Computed values

crystal & symmetry & functional & result \\
\hline
VTiSi & P4/nmm, No. 129 & PET-OMat-S (machine-learned potential) & G$_{Hill}$ 52.16 GPa; Hill Young's modulus E$_{H}$ 140.1 GPa; second-order elastic constant C$_{11}$ 188.6 GPa; second-order elastic constant C$_{12}$ 148.9 GPa; second-order elastic constant C$_{13}$ 83.98 GPa; second-order elastic constant C$_{33}$ 335.8 GPa \\
L10 VPt & - & PET-OMAD-S (machine-learned potential) & G$_{Hill}$ 155.5 GPa; Hill Young's modulus E$_{H}$ 387.5 GPa; structural energy difference relative to the Pmma form 0.000 meV per atom; Voigt-Reuss-Hill Poisson ratio ν$_{VRH}$ 0.246; isotropic aggregate V$_{P}$ 5.575 km/s; polycrystalline transverse sound velocity 3.235 km/s \\
AgTaW2Mo4 & P4/mmm & EAM (force field) & G$_{Hill}$ 105.4 GPa; Hill Young's modulus E$_{H}$ 276.4 GPa; second-order elastic constant C$_{11}$ 388.1 GPa; second-order elastic constant C$_{12}$ 164.1 GPa; second-order elastic constant C$_{13}$ 178.9 GPa; second-order elastic constant C$_{33}$ 370.8 GPa \\
YNi$_{6}$P$_{4}$ & P-6m2, No. 187 & SevenNet-l3i5 (machine-learned potential) & G$_{Hill}$ 51.60 GPa; Hill Young's modulus E$_{H}$ 141.9 GPa; second-order elastic constant C$_{11}$ 272.0 GPa; second-order elastic constant C$_{12}$ 164.0 GPa; second-order elastic constant C$_{13}$ 144.1 GPa; second-order elastic constant C$_{33}$ 261.1 GPa \\
BeCd$_{4}$Se$_{5}$ & I-4, No. 82 & PET-OMat-S+D3(BJ) (machine-learned potential) & G$_{Hill}$ 19.24 GPa; Hill Young's modulus E$_{H}$ 51.66 GPa; second-order elastic constant C$_{11}$ 74.77 GPa; second-order elastic constant C$_{12}$ 41.04 GPa; second-order elastic constant C$_{13}$ 47.04 GPa; second-order elastic constant C$_{33}$ 72.03 GPa \\
ZrSe$_{2}$ (zirconium diselenide) & P2$_{1}$/m, No. 11 & r2SCAN & G$_{Hill}$ 31.85 GPa; Hill Young's modulus E$_{H}$ 82.42 GPa; Voigt-Reuss-Hill Poisson ratio ν$_{VRH}$ 0.294; isotropic aggregate V$_{P}$ 4.324 km/s; polycrystalline transverse sound velocity 2.337 km/s \\
Rb$_{2}$NaLiS$_{2}$ & P-4m2, No. 115 & SevenNet-l3i5 (machine-learned potential) & G$_{Hill}$ 12.02 GPa; Hill Young's modulus E$_{H}$ 30.75 GPa; second-order elastic constant C$_{11}$ 40.82 GPa; second-order elastic constant C$_{12}$ 11.84 GPa; second-order elastic constant C$_{13}$ 16.93 GPa; second-order elastic constant C$_{33}$ 36.15 GPa \\
MgCu$_{2}$SiTe$_{4}$ & I-42m, No. 121 & PET-OMAD-S (machine-learned potential) & G$_{Hill}$ 17.43 GPa; Hill Young's modulus E$_{H}$ 46.93 GPa; second-order elastic constant C$_{11}$ 65.93 GPa; second-order elastic constant C$_{12}$ 42.90 GPa; second-order elastic constant C$_{13}$ 44.58 GPa; second-order elastic constant C$_{33}$ 62.40 GPa \\
Sc$_{6}$In$_{3}$P$_{2}$N & C2/m, No. 12 & PET-OMat-S (machine-learned potential) & G$_{Hill}$ 42.72 GPa; Hill Young's modulus E$_{H}$ 106.8 GPa; ω$_{max}$(Γ) of the simulation cell 400.3 1/cm; Sc$_{2}$InN–Sc$_{2}$InP mixing energy (R-3m endmembers as reference) 38.71 meV per atom; Voigt-Reuss-Hill Poisson ratio ν$_{VRH}$ 0.250; isotropic aggregate V$_{P}$ 5.252 km/s \\
NaKPdC$_{2}$ & P3m1, No. 156 & LDA & G$_{Hill}$ 17.92 GPa; Hill Young's modulus E$_{H}$ 47.73 GPa; second-order elastic constant C$_{11}$ 43.80 GPa; second-order elastic constant C$_{12}$ 24.02 GPa; second-order elastic constant C$_{13}$ 16.85 GPa \\
Sn$_{3}$CSi$_{6}$ & Cm, No. 8 & PET-OMAD-S (machine-learned potential) & G$_{Hill}$ 40.22 GPa; Hill Young's modulus E$_{H}$ 103.2 GPa; ω$_{max}$(Γ) of the simulation cell 690.4 1/cm; Voigt-Reuss-Hill Poisson ratio ν$_{VRH}$ 0.283; theoretical Vickers hardness (H$_{v}$, empirical model) 6.073 GPa; isotropic aggregate V$_{P}$ 5.660 km/s \\
HgSnBiP & I212121 & PBEsol & G$_{Hill}$ 10.43 GPa; Hill Young's modulus E$_{H}$ 28.93 GPa; Voigt-Reuss-Hill Poisson ratio ν$_{VRH}$ 0.387; isotropic aggregate V$_{P}$ 2.716 km/s; polycrystalline transverse sound velocity 1.168 km/s; Debye temperature from elastic wave velocities 126.0 K \\